DFT results

Cd₃ZnPbSeTe₄ (C222) was studied in HSE06@PBE, where its calculated smallest direct gap equals 1.245 eV.